First-principles data

Formula  Symmetry  System  Theory  E_strain [meV/atom]  Uniaxial stress (tension positive) [GPa]
ordered Ba0.5Sr0.5ZrO3  Imm2  uniaxial [001] strain of +2.4%  r²SCAN  6.046  5.796
rhombohedral Sb  R-3m  uniaxial [11-20] strain of +1%  PBE  0.520  0.564